Calculated properties

gas-phase reaction Si2H6 → SiH3SiH + H2 | optB88-vdW//PBE0-D3(BJ) (remark: the same calculation in ωB97M-V missed its lab check on main-group barriers; the saddle lies below the separated products) | activation enthalpy ΔH‡ at 298 K, one step 196.0 kJ mol⁻¹